{"formula": "freestanding (101)-oriented HfO2 thin film 8 cation layers thick, cut from the ferroelectric orthorhombic Pca2_1 phase", "case": "polar axis c, 1×2 cell, with 3 × (OH⁻ added on the positive face and H⁺ added on the negative face) per 73 Å² cell", "xc": "r2SCAN on r2SCAN+rVV10 geometries", "remark": "not checked against measurements; includes the effect of the field from its faces' net charge", "slab energy in excess of the bulk crystal and free H2O at 0 K, divided by the total area of both surfaces [J/m^2]": 1.213, "E − E_ref (ref.: bulk monoclinic P21/c with isolated H2O at 0 K) [meV per cation]": 406.1, "total-energy change per pair of compensating surface charges, relative to the bare film, with H2O consumed (negative if favored) [eV]": -2.682}
{"formula": "t-ZrO2 (100) slab in vacuum (P42/nmc, 8 cation layers)", "case": "indexed on a 3.6 × 3.6 × 5.2 Å cell, bare", "xc": "r2SCAN on r2SCAN+rVV10 geometries", "remark": "not checked against measurements; the film left that phase as it relaxed, and what it became depends on the search", "surface excess energy per unit area relative to the parent crystal, averaged over both sides [J/m^2]": 1.312, "energy with respect to the bulk monoclinic (P21/c) phase [meV per cation]": 462.7, "absolute vacuum-level difference between the two surfaces [eV]": 0.00}
{"formula": "a free-standing (100) film of 8 cation layers cut from tetragonal (P42/nmc) Hf0.5Zr0.5O2", "case": "indexed on a 3.6 × 3.6 × 5.2 Å cell, Hf and Zr in alternate planes, in-plane lattice relaxed, with areas as cut, bare", "xc": "HSE06 on r2SCAN+rVV10 geometries", "remark": "not checked against measurements; the film left that phase as it relaxed, and what it became depends on the search", "surface excess energy per unit area relative to the parent crystal, averaged over both sides [J/m^2]": 0.720, "energy with respect to the bulk monoclinic (P21/c) phase [meV per cation]": 332.7, "absolute vacuum-level difference between the two surfaces [eV]": 0.00}
{"formula": "free-standing wurtzite (P6_3mc) GaN(10-10) slab with 2 cation layers", "case": "bare", "xc": "r2SCAN+rVV10", "remark": "not checked against measurements; the film left that phase as it relaxed, and what it became depends on the search", "surface excess energy per unit area relative to the parent crystal, averaged over both sides [J/m^2]": 1.863, "E − E_bulk(wurtzite, P63mc) [meV per cation]": 960.5, "absolute vacuum-level difference between the two surfaces [eV]": 0.00}
{"formula": "unsupported (-201) nanosheet of 2 cation layers taken from the θ polymorph of Al2O3 (C2/m)", "case": "indexed on a 11.8 × 2.9 × 5.6 Å cell, bare", "xc": "PBEsol on r2SCAN+rVV10 geometries", "remark": "not checked against measurements; the film left that phase as it relaxed, and what it became depends on the search", "surface excess energy per unit area relative to the parent crystal, averaged over both sides [J/m^2]": 0.964, "energy relative to the bulk α (corundum, R-3c) phase [meV per cation]": 713.0, "absolute vacuum-level difference between the two surfaces [eV]": 1.56}